Calculated properties

At the transition-state theory on ωB97M-V//r²SCAN+rVV10 level, the reaction O-H* + Ru(dmbd)(CO)3 → O-Ru(CO)3(dmbd·H)* (Ru(dmbd)(CO)3 = tricarbonyl(2,3-dimethylbutadiene)ruthenium) at a full inhibitor layer of (dimethylamino)trimethylsilane (bound by SiMe3(NMe2) + H* → SiC3H9* + C2H7N; 0.7 per nm²) on methylated amorphous SiO2 (a model of SiOCH), with 2.8 Si-CH3 and 1.4 OH per nm² (1.45 nm² cell, gas at 10 Pa) (remark: not checked against measurements; an unconfirmed saddle; one patch of a glass that a learned potential made; the product can fall back, so it assumes a further step that takes 1 s; the slab may have a lower form; with estimated vibrations) shows a lg(r_net / s⁻¹) per site, competing pathways excluded, T = 150 °C of -18.4, a lg(r_net / s⁻¹) per site, competing pathways excluded, T = 250 °C of -17.0 and a lg(r_net / s⁻¹) per site, competing pathways excluded, T = 350 °C of -16.7.
At the transition-state theory on r²SCAN+rVV10 level, the reaction Hthd → thd* + H* (by O-H scission; Hthd = 2,2,6,6-tetramethyl-3,5-heptanedione (enol)) on bare W(110) (1.48 nm² cell, gas at 10 Pa) (remark: this method missed its lab check on sticking probabilities; with estimated vibrations) shows a lg(r_net / s⁻¹) per site, competing pathways excluded, T = 150 °C of 3.0, a lg(r_net / s⁻¹) per site, competing pathways excluded, T = 250 °C of 4.1, a lg(r_net / s⁻¹) per site, competing pathways excluded, T = 350 °C of 4.2 and a lg(r_net / s⁻¹) per site, competing pathways excluded, T = 450 °C of 4.2.